Calculated properties

[r²SCAN+rVV10] Sc5GeAs2 in Pnma: shear modulus μ = 55 GPa, elastic modulus = 137 GPa
[r2SCAN] Ba(SCN)Cl in P21/m: total magnetic moment per atom = 0.00 Bohr magnetons per atom